First-principles data

## lanthanum tantalum oxide LaTaO4 [C2/c, No. 15], at 300 kelvin
DFT (r2SCAN) results
frequency ω at which the normalized cumulative κL reaches 50%: 66 cm^-1
frequency ω at which the normalized cumulative κL reaches 90%: 340 cm^-1

## double perovskite Sr2MgUO6
DFT (r2SCAN) results
enthalpy of formation: -3.3 eV per atom